wurtzite AlN, defect pair of substitutional Ca on the Al site and substitutional Zr on the Al site (Ca(Al)–Zr(Al)), lowest-energy configuration for each charge state
functional: HSE06
remark: not checked against measurements
(0/-) CTL above the VBM: 5.07 eV
rate of change with pressure of E_T − E_V for the (0/-1) level: 9 meV/GPa
pressure dependence of the (0/-1) level depth below E_C, d(E_C − E_T)/dP: 34 meV/GPa

ordered GeSe0.25S0.75 (P-1, no. 2), substitutional Ni on the Ge site (Ni(Ge)), atomically ordered alloy, substitution at the 2i Wyckoff site, 3 neighbouring S atoms, average site–S distance 2.44 Å
functional: HSE06
remark: less sure for a partly filled d or f shell; this method missed its lab check
(0/-) CTL above the VBM: 0.60 eV
(0/-) CTL below the CBM: 1.04 eV

Ga3AlP4 (P-43m), Rh on Ga's site, an ordered alloy
functional: HSE06
remark: less sure for a partly filled d or f shell; a charge may not be stable; a lower state may be missing
(2+/+) CTL above the VBM: 0.04 eV
(2+/+) CTL below the CBM: 2.25 eV

diamond cubic Si, defect pair of Bi on a lattice site and Te on a lattice site (Bi(Si)–Te(Si)), total spin moment of 0 μB in the +1 charge state and 1 μB in the 0 charge state
functional: DD-r2SCAN
remark: it has rearranged away from the named sites
(+/0) CTL above the VBM: 0.99 eV
(+/0) CTL below the CBM: 0.16 eV